Computed values

HfTiRh6 (P4/mmm, #123) | DFT (r2SCAN) | DOS(EF) (with SOC): 0.86 per eV per atom | cohesion energy calculated with SO coupling: 5.99 eV atom⁻¹
HgReF6 (P-1, #2) | r²SCAN+rVV10 | DOS(EF) (with SOC): 0.11 per eV per atom
Y2CSb (P63/mmc, #194) | DFT (r2SCAN) | DOS(EF) (with SOC): 0.28 per eV per atom
Ir3InB2 (Pmma, #51) | DFT (r2SCAN) | DOS(EF) (with SOC): 0.31 per eV per atom